We ran r2SCAN+U on monoclinic Na2Ni3(PO4)2(OH)2 in C2/m, #12 and found that its incompressibility is 96 GPa.